LAK on r2SCAN geometries run on amorphous InGaZnO₄ quenched at 270 K/ps, O atom (bonded to 1 In, 1 Ga and 1 Zn; 3.27 Å from the defect) at an O vacancy (charge 0; the missing O was bonded to 2 In and 1 Ga; nearest metals Ga at 1.7 Å, In at 2.0 Å, In at 2.5 Å, Zn at 2.9 Å and In at 3.0 Å) (remark: such values missed their lab check; a learned potential made the glass) finished: electric quadrupole coupling constant C_Q of the O-17 nucleus = 6.17 MHz
ωB97M-V without VV10//ωB97X-D3(BJ) run on gaseous Zr(NEt2)4, name: tetrakis(diethylamido)zirconium (remark: not checked against measurements) finished: α_iso (static, electronic) = 41.3 Å^3
DD-PBE0 run on peroxide-type STH defect (q = +2) in a-In₂O₃, on atoms within a few Å of an O site at the top of the valence band, originally bonded to In at 2.06 Å, In at 2.15 Å, In at 2.17 Å (remark: a learned potential made the glass; not checked against measurements, and a related check on crystals missed; a single hole may be bound too weakly; one site in one model) finished: effective electron correlation energy (U) = -0.63 eV
scalar-relativistic Hartree-Fock run on Al–K pair (neutral atoms, isolated), lowest electronic state found, relative to the separate atoms (remark: not checked against measurements) finished: interaction energy ΔE_int at 0.125 Å = 12280.1 eV, interaction energy ΔE_int at 0.15 Å = 8958.7 eV, interaction energy ΔE_int at 0.2 Å = 5171.7 eV, interaction energy ΔE_int at 0.25 Å = 3251.6 eV, interaction energy ΔE_int at 0.3 Å = 2205.6 eV, interaction energy ΔE_int at 0.35 Å = 1596.6 eV
r2SCAN+rVV10 run on SiHCl₃ on bare NiSi(010), Miller indices referred to the Pnma cell with b as the short axis, coverage 0.89 per nm², intact (remark: the thin slab distorts; the surface is metastable, as it has a lower form; at best metastable, as a reacted form is lower in r2SCAN+rVV10) finished: shortest adsorbate Si–surface Si bond length = 2.38 angstrom, shortest bond length between an Cl atom of the adsorbate and an Ni atom of the surface = 2.28 angstrom, largest change in Si-Cl bond length on adsorption = 0.306 angstrom, largest change in Si-H bond length on adsorption = 0.193 angstrom
CCSD(T)//ωB97X-D3(BJ) run on gas-phase dissociative electron attachment e⁻ + HfMe2 → HfMe + CH3⁻ (remark: not checked against measurements; the spin-orbit correction may lower a closed shell slightly too much) finished: 0 K thermochemical threshold energy = 2.99 eV
r2SCAN+rVV10 run on fluorinated β-Ga₂O₃ (010) surface with an F coverage of 11.6 nm⁻², reaction Ga* + 3 F* + 2 CH3OH(g) → Ga vacancy + GaF(OCH3)2(g) + 2 HF(g) at a top Ga atom (originally bonded to 3 F and 2 O), 1.37 nm² cell (remark: this method missed its lab check on which materials etch; the surface is metastable, as it has a lower form) finished: overall reaction energy per atom removed = 5.44 eV
r2SCAN run on TaN (tantalum nitride) (space group #187), brittle cleavage parallel to the (0001) crystallographic plane, WC-type structure, with a stepped cut in a cell of 2.94 × 5.09 Å (remark: not checked against measurements; r2SCAN probably overstates the clean faces' magnetism) finished: work of cleavage into two relaxed surfaces with the energetically most favourable structure found at the r2SCAN level = 7.03 J m⁻²
transition-state theory with Eckart tunneling on PBE0-D3(BJ)//ωB97X-D3(BJ) run on the gas-phase reaction HN(CH3)2 + cyclo[OSiH2OSiH2OSiH2] → CH3N(CH3)SiH2OSiH2OSiH2OH, second reactant: a molecular model of a siloxane ring of three Si; surface modeled: silica (remark: not checked against measurements) finished: log10 of the high-pressure-limit rate constant (cm³ molecule⁻¹ s⁻¹) at 100 °C = -25.4, log10 of the high-pressure-limit rate constant (cm³ molecule⁻¹ s⁻¹) at 200 °C = -23.0, log10 of the high-pressure-limit rate constant (cm³ molecule⁻¹ s⁻¹) at 300 °C = -21.5, log10 of the high-pressure-limit rate constant (cm³ molecule⁻¹ s⁻¹) at 400 °C = -20.4
harmonic transition-state theory on rev-vdW-DF2 run on WOBr₃* → WOBr₂* + Br* on W(110) (remark: this method missed its lab check on barriers; a bond is so stretched that an adsorbate may be little more than its pieces; the barrier may be too low, as DFT didn't follow the whole path; the path may not begin at the reactant's pose; DFT didn't follow the whole path) finished: log10(k_1/s⁻¹), forward step, T = 200 °C = 11.1, log10(k_1/s⁻¹), forward step, T = 300 °C = 11.4, log10(k_1/s⁻¹), forward step, T = 400 °C = 11.5
HSE06 run on alpha-quartz SiO₂ (space group #154), F–F defect pair (Fᵢ–F_O), charge -1, spin 1/2, about C1 symmetry, nucleus: F with 1 Si at 1.74 Å, part of the defect, 2.19 Å from the atom with the most spin (remark: this charge is never the stable one; in a test radical the isotropic part was over 25% off the all-electron value) finished: smallest-magnitude principal value of the ¹⁹F hyperfine tensor = 360 MHz, middle-magnitude ¹⁹F HFC tensor principal component = 363 MHz, largest-magnitude principal value of the ¹⁹F hyperfine tensor = 856 MHz, core contribution to the ¹⁹F Fermi-contact hyperfine coupling = -106 MHz
r2SCAN+rVV10//rev-vdW-DF2 run on Si₂H₆* → SiH₃SiH₂* + H* on Co/Si-terminated CoSi(100) (remark: the same calculation in rev-vdW-DF2 missed its lab check; the barrier may be too low, as DFT didn't follow the whole path; it probably has a faster way to split; the slab's lower magnetic state isn't used) finished: forward barrier E_a,fwd, referenced to the adsorbed reactant = 0.21 eV, saddle-point energy with respect to the gaseous reactant = -2.46 eV
LAK + Landauer transport run on Σ43 (335)[1-10] symmetric tilt grain boundary in fcc Cu (remark: the same calculation in r2SCAN missed its lab check) finished: resistance–area product (RA) = 0.145 fΩ m², mean electron reflectance = 14.0 %, Landauer conductance divided by cross-sectional area = 0.9630 ×10¹⁵ S/m²
ωB97M-V//ωB97X-D3(BJ) run on gaseous C2H5, name: ethyl radical (remark: not checked against measurements) finished: first vertical ionization energy = 8.41 eV
ωB97M-V without VV10//ωB97X-D3(BJ) run on gaseous SiMe2(NCO), name: (isocyanato)dimethylsilicon (remark: not checked against measurements) finished: α_iso (static, electronic) = 11.8 Å^3
r2SCAN + Boltzmann transport with a constant mean free path run on NaCu4Sb2 (space group R-3m), r2SCAN structure (remark: not checked against measurements) finished: relative resistivity change in a transverse magnetic field (orbital effect, averaged over three axes, B times mean free path of 100 T nm) = 1.7 %, relative resistivity change in a transverse magnetic field (orbital effect, averaged over three axes, B times mean free path of 1000 T nm) = 52 %, relative resistivity change from orbital motion in a longitudinal magnetic field, averaged over three axes at Bℓ = 100 T nm = 1.3 %, relative resistivity change from orbital motion in a longitudinal magnetic field, averaged over three axes at Bℓ = 1000 T nm = 22 %
LAK on r2SCAN geometries run on non-crystalline In–Ga–Zn oxide with [In]:[Ga]:[Zn] = 1:2:1, O atom (bonded to 1 In, 1 Ga and 1 Zn at 1.83 to 2.05 Å), defect-free, quenched sample 2 (remark: such values missed their lab check; a learned potential made the glass) finished: electric quadrupole coupling constant C_Q of the O-17 nucleus = 3.93 MHz
HSE06-D3(BJ)//r2SCAN+rVV10 run on Si(111), with one H on each top Si atom, etch step (*Si)GeBr3 + H(g) → *Si• + GeHBr3(g) (H• breaking the last Ge-Si back bond, from the Ge side), 1.15 nm² cell (remark: this method missed its lab check on barriers; its electronic state is in doubt; semilocal DFT tends to lower or remove radicals' barriers; the saddle covers only a later part of the step) finished: activation barrier from the start of the path = 0.03 eV, overall barrier including desorption (largest rise from any state to a later one) = 0.59 eV
RPBE on rescaled rev-vdW-DF2 geometries run on Sn substituting for one Rh atom 2.2 Å beneath the stepped Rh(211) surface (remark: the same calculation in rev-vdW-DF2 missed its lab check on pure metals) finished: substitution energy referenced to solid α-Sn and solid Rh = -0.73 eV, segregation energy ΔE_seg referenced to a like site 4.5 Å beneath the surface (negative values favour this site) = -0.38 eV
harmonic transition-state theory on RPBE//rev-vdW-DF2 run on the reaction OSiO* → SiO* + O* on Al-terminated Al3Ti(110) (remark: the surface itself rearranges) finished: log10(k_1/s⁻¹), forward step, T = 200 °C = 9.6, log10(k_1/s⁻¹), forward step, T = 300 °C = 10.3, log10(k_1/s⁻¹), forward step, T = 400 °C = 10.8
r2SCAN+rVV10 run on (001)-oriented ferroelectric KNbO₃ film (P4mm) sandwiched between short-circuited iridium-terminated IrAl(001) electrodes, 17 cation planes thick, ending in NbO2, CsCl-type IrAl strained to fit the film, abrupt single-domain model (remark: not checked against measurements; the electrode is strained by up to 6.1%) finished: perpendicular strain ε_⊥ at the centre of the film, measured from bulk with the same in-plane lattice = -0.6 %
PW6B95-D3(BJ)//ωB97X-D3(BJ) run on metathesis reaction MoO₂Cl₂ + Al(CH₃)₃ → MoO₂(CH₃)Cl + Al(CH₃)₂Cl in the gas phase (remark: not checked against measurements) finished: enthalpy of activation at 298 K (singlet pathway, from separated reactants) = -43.3 kJ mol⁻¹
PBE0-D3(BJ)//ωB97X-D3(BJ) run on gaseous Ga(acac)2, name: bis(acetylacetonato)gallium (remark: not checked against measurements) finished: first vertical ionization energy = 4.97 eV, adiabatic ionization potential = 4.58 eV, vertical electron affinity (VEA) = 0.70 eV, EA_ad (rearranged anion structure) = 1.68 eV, VDE of the anion after isomerisation = 3.52 eV
r2SCAN run on N on O's site in amorphous Ga-Zn oxide (Ga:Zn = 1:1), at an O site originally bonded to Ga at 1.84 Å, Ga at 1.89 Å, Zn at 1.91 Å, Fermi level at the conduction band minimum, against ½N2 and ½O2 (remark: a learned potential made the glass; not checked against measurements, and a related check on crystals missed; a single hole may be bound too weakly; one site in one model) finished: E^f (q = 0) = 4.16 eV